LaBaNO (R3m, rhombohedral)
functional: HISS
calculated minimum direct band gap: 2.300 eV

Ag2MgSiS4 (I-42m, tetragonal), (100) face, 5.5 Å slab
functional: HSEsol
calculated minimum direct band gap: 3.407 eV